First-principles data

crystal  case  theory  remark  result
reaction Hf(CH3)2(Cp)* → Hf(CH3)2* + (Cp)* on Si-terminated HfSi(210) (axes b < c < a)  -  optB88-vdW//rev-vdW-DF2  the same calculation in rev-vdW-DF2 missed its lab check; DFT didn't follow the whole path  energy barrier for the surface reaction from the adsorbed initial state 1.35 eV
reaction Al(Me-amd)(CH3)2* → Al(Me-amd)(CH3)* + CH3* on Al/Cu-terminated η2-CuAl(001) (axes b < c < a)  Me-amd: N,N'-dimethylacetamidinate  optB88-vdW//rev-vdW-DF2  the same calculation in rev-vdW-DF2 missed its lab check  energy barrier for the surface reaction from the adsorbed initial state 0.51 eV; Ea,app (from the gas-phase reactant) -1.61 eV
reaction AlCpI2* → AlI2* + (Cp)* on Al-terminated Ni2Al3(10-11)  -  RPBE//rev-vdW-DF2  an adsorbate's ring lies on the surface, and has nearly left its metal  energy barrier for the surface reaction from the adsorbed initial state 0.66 eV
the reaction Al(CH3)3* → Al(CH3)2* + CH3* on Mo(110) precovered with 2.3 acac per nm²  1.75 nm² cell, acac: acetylacetonate  rev-vdW-DF2  this method missed its lab check on clean surfaces' barriers; the layer has a lower arrangement that the search missed  energy barrier for the surface reaction from the adsorbed initial state 0.20 eV; Ea,app (from the gas-phase reactant) -0.91 eV
the reaction Ru(MeCp)2* → Ru(cyclo[C(CH2)CHCHCHCH])(MeCp)* + H* on Ru(0001) precovered with 7.5 O per nm²  1.59 nm² cell  r2SCAN+rVV10//rev-vdW-DF2  the same calculation in rev-vdW-DF2 missed its lab check on clean surfaces' barriers; the barrier may be too high, as the path starts above the reactants' lowest state  energy barrier for the surface reaction from the adsorbed initial state 0.83 eV; change in transition-state energy from the clean surface, with both energies relative to the gas 0.40 eV
reaction Ir(cod)(Cp)* → Ir(cyclo[CCHCHCHCH])(cod)* + H* on Ir(111) precovered with 1.2 (Cp) per nm²  1.61 nm² cell, cod: 1,5-cyclooctadiene  RPBE//rev-vdW-DF2  the reactant is unbound in this method, so this means little  energy barrier for the surface reaction from the adsorbed initial state 0.52 eV
dissociation of adsorbed CH2C(O)O into adsorbed CHC(O)O and H on Pt(111)  -  rev-vdW-DF2  this method missed its lab check  energy barrier for the surface reaction from the adsorbed initial state 0.61 eV
decomposition of surface-bound SiH2I2 to surface-bound SiH2I and I on Si-terminated PtSi(011) (b < a < c) bearing an F precoverage of 5.1 per nm²  1.58 nm² cell  optB88-vdW//rev-vdW-DF2  the same calculation in rev-vdW-DF2 missed its lab check on clean surfaces' barriers; it may split as it lands; the barrier may be too high, as the path starts above the reactants' lowest state; the surface itself rearranges; the layer rearranges into a higher form than its reference, and a lower one may exist  energy barrier for the surface reaction from the adsorbed initial state 1.02 eV